Simulation summary

Formula  Space group  Method  Maximum directional lattice thermal conductivity at room temperature from the Boltzmann transport equation with r2SCAN [W m⁻¹ K⁻¹]
CuAu-ordered GaAs0.5P0.5  P-4m2  r²SCAN  47.47